First-principles data

Formula	Space group	System	Method	Computed energy gap [eV]
Pt₂Ti₂Ca	I4/mmm	with the lattice vectors of CaZr₂Pt₂	HSEsol	0.00
SnHgSr	P6₃mc	+2% [0001] uniaxial strain, lateral dimensions fixed	r2SCAN+SOC	0.00
WTeCl₄	P1̄	-	HSE06+D3(BJ)	1.41
Mg3Zn3SeTe5	P3m1	-	DFT-PBEsol	0.66